r²SCAN run on IrCr [Pmma] finished: rigidity modulus = 141 GPa, tensile modulus = 353 GPa, Poisson ratio = 0.25, crystal density = 15.1 g/cm³, bulk modulus (K) = 233 GPa, A^U = 0.25